Calculated properties

* amorphous SiO$_2$ with one OH group per six Si atoms (Si$_{36}$O$_{75}$H$_6$ model), one Cl2 molecule: transition-state theory on r2SCAN on r2SCAN+rVV10 geometries (remark: not checked against measurements; the glass is a bond-switching model; may hold only below about 10^3 Pa; uncertain by an order of magnitude or more; a real film may be far more permeable; in some cells a lower path may be missing, or counted from a lower form of the glass) log10 of the permeability in mol/(m s Pa) (dilute gas, 25 °C, median over 5 cells) -44.8
* a-WO$_3$, one N2 molecule: transition-state theory on r2SCAN on r2SCAN+rVV10 geometries (remark: not checked against measurements; a learned potential made the glass; its cells are open ones, with large voids; uncertain by an order of magnitude or more; a real film may be far more permeable; in some cells the gas only turns or shifts at the saddle, or a lower path may be missing, or the top is approximate, as no saddle converged, or what the saddle joins is unconfirmed, or the barrier is only a lower bound for its path) log10 of the permeability in mol/(m s Pa) (dilute gas, 25 °C, median over 3 cells) -12.9, log10 of the permeability in mol/(m s Pa) (dilute gas, 200 °C, median over 3 cells) -12.8, log10 of the permeability in mol/(m s Pa) (dilute gas, 400 °C, median over 3 cells) -12.7
* a-As$_2$Se$_3$, one N2 molecule, at one cell's bottleneck, centred 2.19 Å from the nearest atom of the undisturbed glass, closest contact N to As 2.99 Å: transition-state theory on r2SCAN+rVV10 (remark: not checked against measurements; a learned potential made the glass; what the saddle joins is unconfirmed; the barrier is only a lower bound for its path; uncertain by an order of magnitude or more; a real film may be far more permeable) log10 of the permeability in mol/(m s Pa) (that cell's, dilute gas, 25 °C) -31.4, log10 of the permeability in mol/(m s Pa) (that cell's, dilute gas, 200 °C) -25.2, log10 of the permeability in mol/(m s Pa) (that cell's, dilute gas, 400 °C) -21.9
* borosilicate glass with four B to 15 Si (modelled as Si30B8O72), one H2O molecule, at one cell's bottleneck, centred 2.09 Å from the nearest atom of the undisturbed glass, closest contact H to O 1.78 Å: transition-state theory on r2SCAN+rVV10 (remark: not checked against measurements; the glass is a bond-switching model; what the saddle joins is unconfirmed; the barrier is only a lower bound for its path; a lower path may be missing; uncertain by an order of magnitude or more; a real film may be far more permeable) log10 of the permeability in mol/(m s Pa) (that cell's, dilute gas, 200 °C) -18.4, log10 of the permeability in mol/(m s Pa) (that cell's, dilute gas, 400 °C) -17.7, log10 of the permeability in mol/(m s Pa) (that cell's, dilute gas, 900 °C) -16.8
* a-SiOₓ (x = 1.5, Si$_{44}$O$_{66}$ model), one Ar atom, at one cell's bottleneck, in a ring of 6 Si and 6 O atoms, centred 1.95 Å from the nearest atom of the undisturbed glass, closest contact Ar to O 2.48 Å: transition-state theory on r2SCAN+rVV10 (remark: not checked against measurements; the glass is a bond-switching model; uncertain by an order of magnitude or more; a real film may be far more permeable) log10 of the permeability in mol/(m s Pa) (that cell's, dilute gas, 25 °C) -50.2, log10 of the permeability in mol/(m s Pa) (that cell's, dilute gas, 200 °C) -36.9, log10 of the permeability in mol/(m s Pa) (that cell's, dilute gas, 400 °C) -30.1, log10 of the permeability in mol/(m s Pa) (that cell's, dilute gas, 900 °C) -23.2
* amorphous Y2O3, one Ar atom, at one cell's bottleneck, centred 1.69 Å from the nearest atom of the undisturbed glass, closest contact Ar to O 2.68 Å: transition-state theory on r2SCAN+rVV10 (remark: not checked against measurements; a learned potential made the glass; bonds of the glass change; what the saddle joins is unconfirmed; a lower path may be missing; the top is approximate, as no saddle converged; uncertain by an order of magnitude or more; a real film may be far more permeable) log10 of the permeability in mol/(m s Pa) (that cell's, dilute gas, 25 °C) -80.3, log10 of the permeability in mol/(m s Pa) (that cell's, dilute gas, 200 °C) -55.9, log10 of the permeability in mol/(m s Pa) (that cell's, dilute gas, 400 °C) -43.6
* a-TiSi$_2$O$_6$, one CO2 molecule: transition-state theory on r2SCAN on r2SCAN+rVV10 geometries (remark: not checked against measurements; a learned potential made the glass; may hold only below about 10^3 Pa; for the intact gas, which may also react with the glass; uncertain by an order of magnitude or more; a real film may be far more permeable; in some cells counted from a lower form of the glass) log10 of the permeability in mol/(m s Pa) (dilute gas, 25 °C, median over 5 cells) -37.3
* a-Sc$_2$O$_3$, one H2 molecule, at one cell's bottleneck, in a ring of 3 Sc and 3 O atoms, centred 1.83 Å from the nearest atom of the undisturbed glass, closest contact H to O 1.87 Å: transition-state theory on r2SCAN+rVV10 (remark: not checked against measurements; a learned potential made the glass; bonds of the glass change; for the intact gas, which may also react with the glass; uncertain by an order of magnitude or more; a real film may be far more permeable) log10 of the permeability in mol/(m s Pa) (that cell's, dilute gas, 25 °C) -50.5, log10 of the permeability in mol/(m s Pa) (that cell's, dilute gas, 200 °C) -36.9, log10 of the permeability in mol/(m s Pa) (that cell's, dilute gas, 400 °C) -30.1
* a-ZnSnO$_3$, one Ne atom, at one cell's bottleneck, in a ring of 4 Sn, 1 Zn and 5 O atoms, centred 1.63 Å from the nearest atom of the undisturbed glass, closest contact Ne to O 2.20 Å: transition-state theory on r2SCAN+rVV10 (remark: not checked against measurements; a learned potential made the glass; the energy may include a settling of the glass; uncertain by an order of magnitude or more; a real film may be far more permeable) log10 of the permeability in mol/(m s Pa) (that cell's, dilute gas, 25 °C) -49.8, log10 of the permeability in mol/(m s Pa) (that cell's, dilute gas, 200 °C) -36.5, log10 of the permeability in mol/(m s Pa) (that cell's, dilute gas, 400 °C) -29.8
* a-MgAl$_2$O$_4$, one H2O molecule, at one cell's bottleneck, centred 1.65 Å from the nearest atom of the undisturbed glass, closest contact H to O 1.27 Å: transition-state theory on r2SCAN+rVV10 (remark: not checked against measurements; a learned potential made the glass; bonds of the glass change; for the intact gas, which may also react with the glass; the gas reacts beyond the saddle; uncertain by an order of magnitude or more; a real film may be far more permeable) log10 of the permeability in mol/(m s Pa) (that cell's, dilute gas, 25 °C) -50.3, log10 of the permeability in mol/(m s Pa) (that cell's, dilute gas, 200 °C) -37.9, log10 of the permeability in mol/(m s Pa) (that cell's, dilute gas, 400 °C) -31.6
* a-MgSiO$_3$, one N2 molecule: transition-state theory on rev-vdW-DF2 on r2SCAN+rVV10 geometries (remark: not checked against measurements; a learned potential made the glass; uncertain by an order of magnitude or more; a real film may be far more permeable; in some cells a lower path may be missing, or the top is approximate, as no saddle converged, or counted from a lower form of the glass, or one of the path's saddles is unconfirmed, so the barrier may be too low) log10 of the permeability in mol/(m s Pa) (dilute gas, 25 °C, median over 5 cells) -69.7, log10 of the permeability in mol/(m s Pa) (dilute gas, 200 °C, median over 5 cells) -49.8, log10 of the permeability in mol/(m s Pa) (dilute gas, 400 °C, median over 5 cells) -39.6, log10 of the permeability in mol/(m s Pa) (dilute gas, 900 °C, median over 5 cells) -29.3
* amorphous Al3O3N, one triplet O2 molecule: transition-state theory on r2SCAN on r2SCAN+rVV10 geometries (remark: not checked against measurements; a learned potential made the glass; the search can miss sites where the gas takes an electron or reacts; for the intact gas, which may also react with the glass; may be too low, as a cell with no path isn't counted; uncertain by an order of magnitude or more; a real film may be far more permeable; in some cells the gas reacts beyond the saddle, or the gas is partly an ion, which semilocal DFT favours, or some of the gas's spin passes to the glass, or the barrier is only a lower bound for its path, or a lower path may be missing) log10 of the permeability in mol/(m s Pa) (dilute gas, 25 °C, median over 4 cells) -98.1, log10 of the permeability in mol/(m s Pa) (dilute gas, 200 °C, median over 4 cells) -67.8, log10 of the permeability in mol/(m s Pa) (dilute gas, 400 °C, median over 4 cells) -52.3
* a-GeSe$_2$, one Ne atom: transition-state theory on rev-vdW-DF2 on r2SCAN+rVV10 geometries (remark: not checked against measurements; a learned potential made the glass; uncertain by an order of magnitude or more; a real film may be far more permeable; in some cells the top is approximate, as no saddle converged) log10 of the permeability in mol/(m s Pa) (dilute gas, 25 °C, median over 5 cells) -20.6, log10 of the permeability in mol/(m s Pa) (dilute gas, 200 °C, median over 5 cells) -18.0, log10 of the permeability in mol/(m s Pa) (dilute gas, 400 °C, median over 5 cells) -16.6
* amorphous Y2Si2O7, one H2O molecule, at one cell's bottleneck, in a ring of 3 Y, 3 Si and 6 O atoms, centred 1.67 Å from the nearest atom of the undisturbed glass, closest contact H to O 1.72 Å: transition-state theory on r2SCAN+rVV10 (remark: not checked against measurements; a learned potential made the glass; may hold only below about 10^-6 Pa; for the intact gas, which may also react with the glass; a lower path may be missing; uncertain by an order of magnitude or more; a real film may be far more permeable) log10 of the permeability in mol/(m s Pa) (that cell's, dilute gas, 25 °C) -38.4
* a-HfAl$_2$O$_5$, one Kr atom, at one cell's bottleneck, in a ring of 5 Al and 5 O atoms, centred 1.17 Å from the nearest atom of the undisturbed glass, closest contact Kr to Al 2.48 Å: transition-state theory on r2SCAN+rVV10 (remark: not checked against measurements; a learned potential made the glass; bonds of the glass change; a lower path may be missing; uncertain by an order of magnitude or more; a real film may be far more permeable) log10 of the permeability in mol/(m s Pa) (that cell's, dilute gas, 25 °C) -116.2, log10 of the permeability in mol/(m s Pa) (that cell's, dilute gas, 200 °C) -78.7, log10 of the permeability in mol/(m s Pa) (that cell's, dilute gas, 400 °C) -59.7
* amorphous GeO2, one He atom: transition-state theory on r2SCAN+rVV10 (remark: not checked against measurements; a learned potential made the glass; uncertain by an order of magnitude or more; a real film may be far more permeable) log10 of the permeability in mol/(m s Pa) (dilute gas, 25 °C, median over 5 cells) -16.3, log10 of the permeability in mol/(m s Pa) (dilute gas, 200 °C, median over 5 cells) -15.1, log10 of the permeability in mol/(m s Pa) (dilute gas, 400 °C, median over 5 cells) -14.4
* amorphous SiO$_2$ structure of typical density obtained via bond-switching moves, one HF molecule, at one cell's bottleneck, in a ring of 8 Si and 8 O atoms, centred 2.02 Å from the nearest atom of the undisturbed glass, closest contact H to O 1.50 Å: transition-state theory on r2SCAN+rVV10 (remark: not checked against measurements; the glass is a bond-switching model; may hold only below about 10^3 Pa; uncertain by an order of magnitude or more; a real film may be far more permeable) log10 of the permeability in mol/(m s Pa) (that cell's, dilute gas, 25 °C) -19.7
* a-ZrSiO$_4$, one N2 molecule: transition-state theory on r2SCAN+rVV10 (remark: not checked against measurements; a learned potential made the glass; uncertain by an order of magnitude or more; a real film may be far more permeable; in some cells what the saddle joins is unconfirmed, or the barrier is only a lower bound for its path) log10 of the permeability in mol/(m s Pa) (dilute gas, 25 °C, median over 5 cells) -53.2, log10 of the permeability in mol/(m s Pa) (dilute gas, 200 °C, median over 5 cells) -39.4, log10 of the permeability in mol/(m s Pa) (dilute gas, 400 °C, median over 5 cells) -32.3, log10 of the permeability in mol/(m s Pa) (dilute gas, 900 °C, median over 5 cells) -25.1
* a-CaMgSi$_2$O$_6$, one H2O molecule: transition-state theory on r2SCAN+rVV10 (remark: not checked against measurements; a learned potential made the glass; may hold only below about 10^-7 Pa; for the intact gas, which may also react with the glass; uncertain by an order of magnitude or more; a real film may be far more permeable; in some cells the gas reacts beyond the saddle, or a lower path may be missing, or one of the path's saddles is unconfirmed, so the barrier may be too low) log10 of the permeability in mol/(m s Pa) (dilute gas, 25 °C, median over 5 cells) -22.5
* amorphous La2Si2O7, one Ar atom, at one cell's bottleneck, in a ring of 4 La, 1 Si and 5 O atoms, centred 1.68 Å from the nearest atom of the undisturbed glass, closest contact Ar to O 2.60 Å: transition-state theory on r2SCAN+rVV10 (remark: not checked against measurements; a learned potential made the glass; bonds of the glass change; one of the path's saddles is unconfirmed, so the barrier may be too low; uncertain by an order of magnitude or more; a real film may be far more permeable) log10 of the permeability in mol/(m s Pa) (that cell's, dilute gas, 25 °C) -54.6, log10 of the permeability in mol/(m s Pa) (that cell's, dilute gas, 200 °C) -39.6, log10 of the permeability in mol/(m s Pa) (that cell's, dilute gas, 400 °C) -32.0, log10 of the permeability in mol/(m s Pa) (that cell's, dilute gas, 900 °C) -24.2
* a-Hf$_2$Si$_2$O$_5$N$_2$, one Ar atom, at one cell's bottleneck, in a ring of 3 Hf, 1 Si, 3 N and 1 O atoms, centred 2.22 Å from the nearest atom of the undisturbed glass, closest contact Ar to N 2.50 Å: transition-state theory on r2SCAN+rVV10 (remark: not checked against measurements; a learned potential made the glass; uncertain by an order of magnitude or more; a real film may be far more permeable) log10 of the permeability in mol/(m s Pa) (that cell's, dilute gas, 25 °C) -72.0, log10 of the permeability in mol/(m s Pa) (that cell's, dilute gas, 200 °C) -50.8, log10 of the permeability in mol/(m s Pa) (that cell's, dilute gas, 400 °C) -40.0, log10 of the permeability in mol/(m s Pa) (that cell's, dilute gas, 900 °C) -29.0